Calculated properties

When Ta2NiH3 (Cc) (compare: mixture) is calculated with RPBE, the volume V from the Hammer–Hansen–Nørskov functional (RPBE) is 9.11 Å³/atom and the E_form (GGA-RPBE) is -0.096 eV atom⁻¹.

We ran RPBE on Al₆CuOs₃ (P4/mmm, #123) (compare: mixture) and found that its volume V from the Hammer–Hansen–Nørskov functional (RPBE) is 14.15 Å³/atom and its E_form (GGA-RPBE) is -0.458 eV atom⁻¹.